CuBr:Na ([Na] = 10^18 cm⁻³, growth temperature 250 °C, anion share 0.7) by VASP (PBEsol with hybrid band edges) -> log10 of the p-type carrier density in 1/cm³ 15.44, E$_{A}$ − E$_{V}$ 0.238 eV, log10 of the compensating charge concentration in cm⁻³ 19.56, decimal logarithm of the solubility in atoms per cubic centimetre 18.28, dopant supersaturation -0.0293 eV
beryllium-doped GaAs containing 20 mol% GaP, with a dopant concentration of 10^19 cm⁻³, after growth in 10^−1 bar of hydrogen at 650 °C and anion share 0.57 followed by annealing at 550 °C by VASP (PBEsol with hybrid band edges) -> log10 of the p-type carrier density in 1/cm³ 18.98, decimal logarithm of the solubility in atoms per cubic centimetre 19.55, dopant supersaturation -0.198 eV
SnO:Na ([Na] = 10^19.6 cm⁻³, growth temperature 545 °C, anion share 1) by our DFT code (r²SCAN) -> log10 of the p-type carrier density in 1/cm³ 19.62, E$_{A}$ − E$_{V}$ 0.0606 eV, log10 of the compensating charge concentration in cm⁻³ 13.01, dopant supersaturation -0.0778 eV
CdTe–ZnTe alloy (25% ZnTe) doped with Li to 10^20.6 cm⁻³ and grown at 1000 °C at anion share 1 by our DFT code (r²SCAN) -> log10 of the p-type carrier density in 1/cm³ 20.32, E$_{A}$ − E$_{V}$ 0.0485 eV, log10 of the compensating charge concentration in cm⁻³ 19.53, decimal logarithm of the solubility in atoms per cubic centimetre 21.20, dopant supersaturation -0.115 eV